Calculated properties

Crystal, Symmetry, System, Theory, Remark, ν_res for phonon scattering [THz]
4H-silicon carbide, P63mc, "Bi_Si center, 4H, Si(h) site, q = +1", r²SCAN + T-matrix, not checked against measurements; the defect's scattering is probably a little low; a weak resonance can come from the cell's size, 3.5
cubic boron nitride, -, "In_B center, electrically neutral", PBEsol (partly with r²SCAN force constants) + T-matrix, "not checked against measurements; from a small supercell, whose images affect the defect strongly", 5.2
wurtzite aluminum nitride, P63mc, "O_N center, charge state -1, O relaxed off-center", r²SCAN + T-matrix, not checked against measurements; the defect's scattering is probably a little low; a weak resonance can come from the cell's size, 2.6
C, Fd-3m, "La on C's site, charge +1", HSE06 (partly with r²SCAN force constants) + T-matrix, "not checked against measurements; from a small supercell, whose images affect the defect strongly", 5.4
diamond cubic silicon, -, "C_i center, +1 charge state with 1 unpaired e⁻", r²SCAN + T-matrix, not checked against measurements; leaves out scattering by the defect's spin or reorientation, 2.6
zinc-blende gallium arsenide, -, "C_As center, in the q = -1 charge state", HSE06 (partly with r²SCAN force constants) + T-matrix, not checked against measurements; the defect's scattering is probably a little low; a weak resonance can come from the cell's size, 3.8
zinc-blende boron phosphide, -, "Sn_B center, in the q = +1 charge state", PBEsol (partly with r²SCAN force constants) + T-matrix, "not checked against measurements; from a small supercell, whose images affect the defect strongly", 3.4